Calculated properties

[r2SCAN ΔSCF on r2SCAN+rVV10 geometries] hydroxyl-terminated α-Al2O3(0001) at a bridging OH coverage of 15.3 nm⁻², Al atom (bonded to 3 Cl, and to O of the surface) of intact adsorbed AlCl3, θ = 0.73 nm⁻² (remark: its lab check passed, but had no case like this; its calibration, in a metal, may not carry over): Al 2p3/2 BE (vs. E_vac of the adsorbate-free surface, one-point calibration to experiment) = 79.63 eV